compound & space group & case & functional & remark & result \\
\hline
IrAl & Pm-3m & free-standing (110) slab, 1.06 nm thick,, 5-atomic-layer film with current flowing along [1-10] at 300 K & PBEsol on rescaled r2SCAN geometries & not checked against measurements & width-normalized ballistic conductance 7.47 G₀/nm; ballistic conductance per unit cross-sectional area 0.548 ×10¹⁵ S/m²; ballistic conductance per area normalized to the bulk value 1.71; (σ/τ)/(σ/τ)_bulk at equal constant τ 1.43 \\
Ru & P63/mmc & free-standing 1.71 nm thick (0001) film, 8 atomic layers, with 7.9 N atoms/nm² adsorbed in an ordered layer on the top face, 300 K, current along [11-20] & r²SCAN & not checked against measurements & ballistic conductance per unit width for a Fermi level shift of -0.2 eV 26.0 G₀/nm; ballistic conductance per unit width for a Fermi level shift of -0.1 eV 26.1 G₀/nm; ballistic conductance per unit width for a Fermi level shift of +0.1 eV 27.0 G₀/nm; ballistic conductance per unit width for a Fermi level shift of +0.2 eV 29.2 G₀/nm \\